First-principles data

Formula, Case, Functional, Remark, Result
"loss of one H atom from adsorbed CH₂CHCHCH₂O to the Ru(10-15) surface, leaving CH₂CHCCH₂O* and H*", -, harmonic transition-state theory on RPBE//rev-vdW-DF2, -, "log10 of the forward rate constant in s⁻¹ (200 °C) 1.2; log10 of the forward rate constant in s⁻¹ (300 °C) 3.2; log10 of the forward rate constant in s⁻¹ (400 °C) 4.6; log10 of the backward rate constant in s⁻¹ (300 °C, per site at unit coverages) 7.3"
the reaction Ti(CH3)* + H* → Ti* + CH4* on Al-terminated Al3Ti(110), -, optB88-vdW//rev-vdW-DF2, this method puts whole depositions too far uphill, reaction energy (each species adsorbed separately) 0.07 eV
the gas-phase dissociative electron attachment e⁻ + SiMe3(NiPr2) → SiMe2(NiPr2) + CH3⁻, -, ωB97M-V//ωB97X-D3(BJ), not checked against measurements, thermochemical threshold energy at 0 K 3.89 eV
"freestanding Hf₀.₅Zr₀.₅O₂ membrane with (111) faces and 5 cation layers, derived from the polar oIII polymorph (Pca2_1)", "polar axis: c, cation order: alternating Hf/Zr planes, biaxial strain: -1.5%, adsorbates: none", one-shot HSE06 on r²SCAN+rVV10 orbitals and geometries, not checked against measurements, energy of the equally strained crystal that it was cut from relative to the bulk monoclinic (P21/c) phase without strain 85.2 meV per cation
"β-Si3N4(0001) with 6.0 OH and 6.0 NH per nm², carrying the product of O-H* + Ru(EtCp)2 → O-Ru(EtCp)* + EtCpH", "reaction Ru(EtCp)* + H2 → RuH(EtCp)* + H* (with that H on an atom that held the fragment), supercell area of 1.50 nm²", r²SCAN+rVV10, not checked against measurements; the slab has a lower form, transition-state energy (relative to the separated reactants) 0.54 eV; reaction energy (from the separated reactants to the adsorbed products) -0.08 eV
O vacancy near the amorphous HfO₂/amorphous InGaZnO₄ interface, "5.6 Å into the amorphous HfO2 from interface 2, total charge +2, reaction: H in the O vacancy + H on a nearby anion → the vacancy + H2", r2SCAN meta-GGA, one path at one site in one model; the H2 is bound to the site; an end point may not be fully relaxed; may include a change elsewhere in the stack; the reactants have a lower arrangement; not checked against measurements, forward barrier 0.12 eV
the aqueous equilibrium [GeF(OH)5]²⁻ + HF ⇌ [GeF2(OH)4]²⁻ + H2O, -, ωB97M-V/SMD//B3LYP-D4 with 12 explicit outer waters, "not checked against measurements, and ωB97M-V/SMD's mean absolute error on binding constants is 1.8 log units", log10 of the equilibrium constant at 25 °C 6.2; standard Gibbs energy of reaction at 25 °C -35.1 kJ/mol
free pair of neutral palladium and thallium atoms, "lowest-energy electronic solution found, classical scattering integral over the repulsive part of the pair potential, Pd impact on Tl at rest, energy as E_lab", scalar-relativistic r²SCAN, not checked against measurements, nuclear stopping cross section (at 152 eV) 391 eV Å²; nuclear stopping cross section (at 456 eV) 767 eV Å²; nuclear stopping cross section (at 1521 eV) 1470 eV Å²; nuclear stopping cross section (at 4562 eV) 2480 eV Å²